{"compound": "CH2C(C)CH2* dissociation to CH2CC* + CH2* on Ni2Al3(10-11)-Al", "method": "RPBE//rev-vdW-DF2", "E_TS − E_IS, with the adsorbed reactant as initial state [eV]": 1.43}
{"compound": "reaction Rh(EtCp)(CO)2* → Rh(cyclo[C(CHCH3)CHCHCHCH])(CO)2* + H* on Rh(111) precovered with 10.2 O per nm²", "system": "surface cell area 1.57 nm²", "method": "r2SCAN+rVV10//rev-vdW-DF2", "remark": "the same calculation in rev-vdW-DF2 missed its lab check on clean surfaces' barriers; the barrier may be far too high, as the path may not begin at the reactant's lowest pose; the slab's lower magnetic state isn't used", "E_TS − E_IS, with the adsorbed reactant as initial state [eV]": 1.42, "apparent activation energy relative to the gas-phase reactant [eV]": -1.75, "TS energy shift, covered minus clean surface, gas-referenced [eV]": 1.65}
{"compound": "elementary step CHCH2NH2* → CCH2NH2* + H* at the Co/Si-terminated (110) surface of CoSi2", "method": "RPBE//rev-vdW-DF2", "remark": "a much lower path may exist", "E_TS − E_IS, with the adsorbed reactant as initial state [eV]": 1.44}
{"compound": "the reaction SiI2CH2CHCH2* → CH2CHCH2* + SiI2* on Ni/Si-terminated NiSi(010) (axes b < a < c)", "method": "r2SCAN+rVV10//rev-vdW-DF2", "remark": "the same calculation in rev-vdW-DF2 missed its lab check; further bonds break past the saddle", "E_TS − E_IS, with the adsorbed reactant as initial state [eV]": 1.69}
{"compound": "the reaction AlCl3* → AlCl2* + Cl* on Al/Ni-terminated NiAl(110) precovered with 22.4 Ni per nm²", "system": "0.94 nm² cell", "method": "rev-vdW-DF2", "remark": "this method missed its lab check on clean surfaces' barriers; the surface itself rearranges; the program warned about an electronic state; the layer rearranges into a higher form than its reference, and a lower one may exist", "E_TS − E_IS, with the adsorbed reactant as initial state [eV]": 0.21}
{"compound": "H2(ads) → 2 H(ads) on Ru(0001) with 6.9 preadsorbed Cl atoms per nm²", "system": "surface cell area 1.02 nm²", "method": "rev-vdW-DF2", "remark": "this method missed its lab check on clean surfaces' barriers", "E_TS − E_IS, with the adsorbed reactant as initial state [eV]": 0.10, "E_a of the reverse step, with the products adsorbed apart as the reference [eV]": 0.63}
{"compound": "dissociation of adsorbed SiBr2CH3 into adsorbed SiBrCH3 and Br on Si/Ti-terminated C54 TiSi2(131) (a < b < c setting)", "method": "optB88-vdW//rev-vdW-DF2", "remark": "the same calculation in rev-vdW-DF2 missed its lab check", "E_TS − E_IS, with the adsorbed reactant as initial state [eV]": 0.02}
{"compound": "Al(CH3)3(a) → Al(CH3)2(a) + CH3(a) on chlorine-precovered molybdenum (321) at 7.2 Cl nm⁻²", "system": "surface cell area 1.11 nm²", "method": "optB88-vdW//rev-vdW-DF2", "remark": "the same calculation in rev-vdW-DF2 missed its lab check on clean surfaces' barriers; an adsorbed state may be short-lived; the layer rearranges into a higher form than its reference, and a lower one may exist", "E_TS − E_IS, with the adsorbed reactant as initial state [eV]": 0.07}
{"compound": "reaction Ir(MeCp)(cod)* → Ir(cyclo[CCH2CH2CHCHCH2CH2CH])(MeCp)* + H* on Ir(211) precovered with 1.1 (MeCp) per nm²", "system": "1.82 nm² cell, cod: 1,5-cyclooctadiene", "method": "rev-vdW-DF2", "remark": "this method missed its lab check on clean surfaces' barriers; an adsorbate's ring lies on the surface, and has nearly left its metal", "E_TS − E_IS, with the adsorbed reactant as initial state [eV]": 0.16}
{"compound": "the reaction ScCp3* → Sc(cyclo[CCHCHCHCH])Cp2* + H* on Al/Sc-terminated Al3Sc(111) precovered with 2.5 (Cp) per nm²", "system": "2.03 nm² cell", "method": "RPBE//rev-vdW-DF2", "remark": "the surface itself rearranges; an adsorbed state may be short-lived; only an estimate, as no saddle converged; the reactant is unbound in this method, so this means little", "E_TS − E_IS, with the adsorbed reactant as initial state [eV]": 1.18}
{"compound": "reaction Mo(N(CH3)2)4* → Mo(CH3NCH2)(N(CH3)2)3* + H* on Si-terminated tetragonal MoSi2(112) precovered with 4.8 I per nm²", "system": "surface cell area 1.65 nm²", "method": "rev-vdW-DF2", "remark": "this method missed its lab check on clean surfaces' barriers; includes a transfer of charge that depends on the cell, and is probably overstated; the layer rearranges into a higher form than its reference, and a lower one may exist", "E_TS − E_IS, with the adsorbed reactant as initial state [eV]": 1.28}
{"compound": "elementary step CH3C(CH3)CH3* → CH3C(CH2)CH3* + H* at the Hf/N-terminated (100) surface of HfN", "method": "RPBE//rev-vdW-DF2", "E_TS − E_IS, with the adsorbed reactant as initial state [eV]": 1.46}